Computed values

Calculations on Ta3W2CN4 in P3m1, no. 156 with BEEF-vdW yield a ΔE_f of -0.6 eV atom⁻¹.
With PBE0, we obtain for SnMg2S3 in P3m1, no. 156 a computed bandgap of 2.3 eV.